First-principles data

compound  system  theory  remark  result
gaseous Y(NH2)(OiPr)  name: amido(isopropoxo)yttrium  ωB97M-V//ωB97X-D3(BJ)  not checked against measurements  adiabatic ionisation energy 5.33 eV
gaseous GaMe2(NEtMe)  name: (ethylmethylamido)dimethylgallium  CCSD(T)//ωB97X-D3(BJ)  not checked against measurements  adiabatic ionisation energy 7.48 eV
gaseous BCl(iPr-amd)  name: chloro(N,N'-diisopropylacetamidinato)boron  ωB97M-V//ωB97X-D3(BJ)  not checked against measurements  adiabatic ionisation energy 5.16 eV
gaseous MoF5(SMe)  name: pentafluoro(methanethiolato)molybdenum  PBE0-D3(BJ)//ωB97X-D3(BJ)  not checked against measurements; the ion is at best metastable  adiabatic ionisation energy 9.52 eV
gaseous MoCl5(NH2)  name: amidopentachloromolybdenum  ωB97M-V//ωB97X-D3(BJ)  not checked against measurements; unsure, as CCSD(T) disagrees  ionization energy (adiabatic, cation rearranged) 8.46 eV; first VDE of the corresponding monoanion 4.86 eV
gaseous TeF6  name: tellurium hexafluoride  CCSD(T)//ωB97X-D3(BJ)  not checked against measurements  adiabatic ionisation energy 14.70 eV; VEA 1.22 eV; first VDE of the corresponding monoanion 3.78 eV
gaseous MoCl5(hmds)  name: (bis(trimethylsilyl)amido)pentachloromolybdenum  PBE0-D3(BJ)//ωB97X-D3(BJ)  not checked against measurements; the ion is at best metastable  ionization energy (adiabatic, cation rearranged) 7.65 eV
gaseous Pt(hfac)  name: (hexafluoroacetylacetonato)platinum  ωB97M-V//ωB97X-D3(BJ)  not checked against measurements  adiabatic ionisation energy 8.22 eV